First-principles data

Calculations on Mn2CoNi in P4/mmm with MACE-MPA-0 (machine-learned potential) yield a K_0 of 161 GPa.

Calculations on a neutral In vacancy in InAlCTe in R3m (28-atom cell, from the pure elements) with PBEsol (remark: doubtful) yield a formation energy of -0.1 eV.

With PW91, we obtain for Al substituting for Hg in HgZnSe2 in R3m (under -1% of biaxial strain in the (0001) plane ({111} on the underlying cubic axes), 1 in 7) (remark: doubtful) a ΔE_sub of -1.0 eV.

Calculations on the (110) face of monoclinic NaLiO4 (sodium lithium oxide) in P2/m (7.6 Å thick) with MACE-MPA-0 (machine-learned potential) yield a surface formation energy of 0.2 J/m².

With PBEsol, we obtain for the (11-20) face of trigonal GaAlNAs in P3m1 (5.3 Å thick) a surface formation energy of 0.5 J/m².

Calculations on a neutral Si vacancy (next to 4 Ge, 1 Si and 5 W) in tetragonal W3Ge2Si4 in I4/mmm (36-atom supercell, referenced to the pure elements) with PBE yield a formation energy of 1.5 eV.

With PBEsol, we obtain for orthorhombic Zn in Cmcm a cell parameter a of 2.589 Å, a unit-cell parameter b of 4.512 Å, a c of 4.889 Å, a calculated density of 7.604 g/cm3, an average nearest-neighbour interatomic distance of 2.589 Å and an average nearest-neighbor distance around Zn (CN = 12) of 2.732 Å. In experiments on Zn (hcp, P63/mmc), the density is 7.133 g/cm³ (298 K).

Calculations on a neutral H interstitial defect in rock-salt CdO (32-site supercell) with PBEsol+D3(BJ) yield a calculated energy separation between the highest filled and lowest empty states of 0.000 eV.